1. cubic Y4PS3 [Pm-3m]: r2SCAN volume-normalised absorption cross-section of a small spherical particle in water over 400–700 nm 42 μm²/μm³, volume-normalised absorption cross-section of a small spherical particle in water over 700–1350 nm 6.0 μm²/μm³
2. tetragonal La2NiGa4Sn2 [I4/mmm]: r2SCAN volume-normalised absorption cross-section of a small spherical particle in water over 400–700 nm 14 μm²/μm³, volume-normalised absorption cross-section of a small spherical particle in water over 700–1350 nm 3.8 μm²/μm³